We ran MS0 on the neutral hydrogen interstitial in tetragonal Ag2FePd9 (space group P4/mmm, no. 123) (24-atom cell, chemical potentials of the pure elements) (remark: doubtful: it includes the strain energy of another functional's geometry) and found that its formation energy E_f is -0.05 eV.
When a neutral antimony-on-bismuth antisite defect (site 3 of 3) in triclinic Bi3SbSc2Te9 (space group P1, no. 1) (30-atom cell, chemical potentials of the pure elements) is calculated with PET-MAD-S 1.6+D3(BJ) (machine-learned potential), the formation energy E_f is 0.29 eV.
We ran r2SCAN on a neutral titanium-site vacancy (site 1 of 4) in trigonal Si6Ti9V (space group P312, no. 149) (32-atom cell, chemical potentials of the pure elements) and found that its formation energy E_f is 2.85 eV.
When a neutral Zn vacancy (site 4 of 5) in MgZn7SSe7 (space group Cm) (32-atom cell, from the pure elements) is calculated with PBEsol (remark: doubtful), the formation energy E_f is 3.45 eV.
We ran PBEsol on a neutral oxygen-site vacancy (next to 2 Ti) in trigonal O9Sr3TaTi2 (space group P-3m1, no. 164) (30-atom cell, chemical potentials of the pure elements) and found that its formation energy E_f is 6.28 eV.
We ran MS0 on a neutral chromium-on-selenium antisite defect in orthorhombic AsCrSe (space group Pca2_1, no. 29) (24-atom cell, chemical potentials of the pure elements) (remark: doubtful: it includes the strain energy of another functional's geometry) and found that its formation energy E_f is 5.40 eV.
We ran r2SCAN on a neutral Si vacancy (site 6 of 11) in Ge3Si11C2 (space group P1) (32-atom cell, from the pure elements) and found that its formation energy E_f is 1.80 eV.
We ran LDA on a neutral barium-site vacancy (site 2 of 2) in monoclinic Ba2PbSe4Sr (space group P2/m, no. 10) (32-atom cell, chemical potentials of the pure elements) (remark: doubtful: it includes the strain energy of another functional's geometry) and found that its formation energy E_f is 7.51 eV.
We ran vdW-DF-cx on a neutral zirconium-site vacancy in orthorhombic AgScSe4Zr (space group Imma, no. 74) (28-atom cell, chemical potentials of the pure elements) (remark: doubtful: it includes the strain energy of another functional's geometry) and found that its formation energy E_f is 6.67 eV.
We ran PET-OMAD-S (machine-learned potential) on a neutral selenium-site vacancy (site 2 of 4) in monoclinic HfPt2Se8Sn (space group C2/m, no. 12) (24-atom cell, chemical potentials of the pure elements) (remark: doubtful: it includes the strain energy of another functional's geometry) and found that its formation energy E_f is 1.93 eV.
When a neutral magnesium-on-platinum antisite defect in tetragonal MgPt2SnSr (space group I-4m2, no. 119) (25-atom cell, chemical potentials of the pure elements) is calculated with PET-OMat-S (machine-learned potential), the formation energy E_f is 1.80 eV.
When a neutral Pd-on-Pt antisite in Sc5PtPd2 (space group Fmmm) (32-atom cell, from the pure elements) is calculated with PBEsol (remark: doubtful: it relaxed to a cell whose proportions differ from the given one's by over 8%), the formation energy E_f is 0.95 eV.
When neutral interstitial indium in trigonal In3La9O2 (space group P-3m1, no. 164) (28-atom cell, chemical potentials of the pure elements) is calculated with SevenNet-0 (machine-learned potential), the formation energy E_f is 0.86 eV.
When a neutral selenium-on-tellurium antisite defect in trigonal HfPtSe2Te2 (space group P-3m1, no. 164) (24-atom cell, chemical potentials of the pure elements) is calculated with rVV10, the formation energy E_f is -0.79 eV.
We ran PET-OMat-S (machine-learned potential) on a neutral zinc-site vacancy (site 5 of 5) in orthorhombic CdSe2Te6Zn7 (space group Pmm2, no. 25) (32-atom cell, chemical potentials of the pure elements) and found that its formation energy E_f is 2.21 eV.
When a neutral rhodium-site vacancy in hexagonal Rh3Sn2Y (space group P6mm, no. 183) (36-atom cell, chemical potentials of the pure elements) is calculated with r2SCAN, the formation energy E_f is 1.57 eV.